| Crystal | System | Functional | Remark | Result |
|---|---|---|---|---|
| the reaction Al(EtCp)(CH3)2* → Al(EtCp)(CH3)* + CH3* on Al-terminated RuAl(100) | - | rev-vdW-DF2 | - | Al-C bond length in the transition state (breaking bond) 3.56 angstrom; modulus of the imaginary harmonic frequency of the transition structure on a rigid slab 210 1/cm; total net Bader charge of the adsorbed species in the TS geometry -0.53 e; ΔZPE‡ (forward) 0.02 eV |
| the reaction Al(C2H5)2(Cp)* → Al(C2H5)2* + (Cp)* on Al-terminated θ-CuAl2(001) | - | rev-vdW-DF2 | - | Al-C bond length in the transition state (breaking bond) 2.24 angstrom; modulus of the imaginary harmonic frequency of the transition structure on a rigid slab 70 1/cm; total net Bader charge of the adsorbed species in the TS geometry -1.70 e; ΔZPE‡ (forward) -0.02 eV |
| Al(CH₃)₂* → Al(CH₃)* + CH₃* on Ru(101̄1) | - | rev-vdW-DF2 | - | Al-C bond length in the transition state (breaking bond) 2.49 angstrom; modulus of the imaginary harmonic frequency of the transition structure on a rigid slab 76 1/cm; total net Bader charge of the adsorbed species in the TS geometry 0.82 e; ΔZPE‡ (forward) -0.01 eV |
| the reaction Al(CH2CHCH2)* → Al* + CH2CHCH2* on Al/Ni-terminated NiAl(110) | - | rev-vdW-DF2 | the saddle has no imaginary mode on a rigid slab | Al-C bond length in the transition state (breaking bond) 3.17 angstrom; total net Bader charge of the adsorbed species in the TS geometry -0.09 e; ΔZPE‡ (forward) -0.05 eV |
| the reaction Al(CH3)ClI* → AlClI* + CH3* on Al-terminated Al3Ti(110) | - | rev-vdW-DF2 | - | Al-C bond length in the transition state (breaking bond) 2.69 angstrom; modulus of the imaginary harmonic frequency of the transition structure on a rigid slab 73 1/cm; total net Bader charge of the adsorbed species in the TS geometry -1.35 e; ΔZPE‡ (forward) -0.01 eV |
| dissociation of adsorbed Al(CH₃CH(CH₂)CH₃)2 into adsorbed Al(CH₃CH(CH₂)CH₃) and CH₃CH(CH₂)CH₃ on Al/Co-terminated CoAl(110) | - | rev-vdW-DF2 | - | Al-C bond length in the transition state (breaking bond) 2.47 angstrom; modulus of the imaginary harmonic frequency of the transition structure on a rigid slab 71 1/cm; total net Bader charge of the adsorbed species in the TS geometry 0.53 e; ΔZPE‡ (forward) 0.03 eV |
| the reaction Al(CH3)Cl* → AlCl* + CH3* on Mo(110) | - | rev-vdW-DF2 | - | Al-C bond length in the transition state (breaking bond) 2.40 angstrom; modulus of the imaginary harmonic frequency of the transition structure on a rigid slab 106 1/cm; total net Bader charge of the adsorbed species in the TS geometry -0.40 e; ΔZPE‡ (forward) -0.04 eV |
| reaction of adsorbed AlH(CH₃)₂F with adsorbed TiF₃ to give adsorbed Ti(CH₃)F₃ and adsorbed AlH(CH₃)F on Al-terminated γ-TiAl(110) | - | rev-vdW-DF2 | the barrier may be too low, as DFT didn't follow the whole path | Al-C bond length in the transition state (breaking bond) 2.74 angstrom; C-Ti bond length in the transition state (forming bond) 2.16 angstrom; modulus of the imaginary harmonic frequency of the transition structure on a rigid slab 137 1/cm; total net Bader charge of the adsorbed species in the TS geometry -2.20 e; ΔZPE‡ (forward) 0.02 eV |
| reaction Al(CH2CHCH2)(N(CH3)2)* → Al(N(CH3)2)* + CH2CHCH2* on Al/Ir-terminated IrAl(110) | - | rev-vdW-DF2 | - | Al-C bond length in the transition state (breaking bond) 3.01 angstrom; modulus of the imaginary harmonic frequency of the transition structure on a rigid slab 59 1/cm; total net Bader charge of the adsorbed species in the TS geometry 0.55 e; ΔZPE‡ (forward) -0.04 eV |
| Al(C₂H₅)(acac)* → Al(C₂H₅)* + acac* on Al₃Sc(111) (Al/Sc termination) | acac: acetylacetonate | rev-vdW-DF2 | the saddle has no imaginary mode on a rigid slab | Al-C bond length in the transition state (breaking bond) 3.34 angstrom; ΔZPE‡ (forward) -0.05 eV |
| Al(C₂H₅)* + H* → Al* + C₂H₆* on the Al-terminated Al₃Ta(110) surface | - | rev-vdW-DF2 | - | Al-C bond length in the transition state (breaking bond) 2.26 angstrom; C-H bond length in the transition state (forming bond) 1.47 angstrom; modulus of the imaginary harmonic frequency of the transition structure on a rigid slab 1305 1/cm; ΔZPE‡ (forward) -0.02 eV |
| surface reaction Al(CH₃CH(CH₂)CH₃)F₂(ads) → AlF₂(ads) + CH₃CH(CH₂)CH₃(ads) on RhAl(110), Al/Rh-terminated | - | rev-vdW-DF2 | - | Al-C bond length in the transition state (breaking bond) 2.93 angstrom; modulus of the imaginary harmonic frequency of the transition structure on a rigid slab 62 1/cm; total net Bader charge of the adsorbed species in the TS geometry 0.05 e; ΔZPE‡ (forward) -0.04 eV |